Within r2SCAN+rVV10, trigonal AlGe$_{2}$Se in P-3m1, no. 164 is found to have a density of 4.37 g/cm³, an energy above competing phases of 16 meV/atom and a cohesive energy of 4.07 eV/atom.
Within r2SCAN+rVV10, monoclinic PtSbI in P2$_{1}$/m, no. 11 is found to have a density of 8.48 g/cm³, an energy above competing phases of 41 meV/atom and a cohesive energy of 3.79 eV/atom.
Within r2SCAN, Hf2W3Al in R-3m is found to have a density of 14.53 g/cm³, an energy above competing phases of 96 meV/atom, a cohesive energy of 6.86 eV/atom and a states at Fermi level of 0.96 per eV per atom.
orthorhombic BaY$_{2}$ZnO$_{5}$ in Pnma, no. 62 was studied in r2SCAN+rVV10, where its density equals 6.19 g/cm³, its energy above competing phases equals -2 meV/atom and its cohesive energy equals 6.19 eV/atom.